* hydroxyl-covered monoclinic ZrO2(-111) with a bridging OH density of 4.5 × 10¹⁴ cm⁻², surface Zr atom (bonded to 6 O; 1.8 Å below the adsorbate-free surface's top heavy atom) beside reacted XeF2 (split into Xe (with no bond to the surface) and 2 × F (on Zr)), coverage 0.75 per nm²: r2SCAN ΔSCF on r2SCAN+rVV10 geometries (remark: its lab check passed, but had no case like this; other products may be lower; less sure for a transition metal in a compound) ΔBE(Zr 3d5/2) vs. the substrate peak -0.01 eV, Zr 3d5/2 core-level shift excluding final-state screening, relative to the same line of the substrate -0.20 eV, final-state relaxation term in BE(Zr 3d5/2) − BE(substrate Zr 3d5/2) 0.19 eV